Simulation summary

With HSE06 on r2SCAN+rVV10 geometries, we obtain for TiO2 in the rutile structure with Ge occupying 3 of the Ti sites in 8 formula units (disorder modeled by one quasirandom supercell at zero stress) (remark: not checked against measurements) an energy relative to 0.625 rutile TiO2 + 0.375 rutile GeO2 of 64.9 meV per formula unit.